We ran r2SCAN with spin–orbit coupling on Co2RhIr (No. 99) and found that its mL(Rh) with spins along the c direction is 0.029 μ_B, its mL(Ir) with spins along the c direction is 0.061 μ_B, its rhodium orbital moment m_orb for S ∥ a is 0.033 μ_B and its iridium orbital moment m_orb for S ∥ a is 0.063 μ_B. When Sr2Ti2O5 (No. 65) is calculated with HSE06, the theoretical bandgap energy is 0.7 eV. When YMoFe11 (No. 44) is calculated with r2SCAN with spin–orbit coupling, the mL(Mo) with spins along the c direction is 0.011 μ_B and the Mo orbital moment for magnetization along the b axis is 0.011 μ_B. We ran r2SCAN with spin–orbit coupling on MnTa2Se5 (No. 63) and found that its magnetic anisotropy energy density is 0.015 MJ/m³ and its anisotropy energy E_ani is 0.017 meV per magnetic atom.